First-principles data

Co2Ag (P-3m1, no. 164)
functional: GGA-PBEsol
bulk elastic modulus: 176 GPa

V9Mo2 (C2/m, no. 12)
functional: GGA-PBEsol
bulk elastic modulus: 211 GPa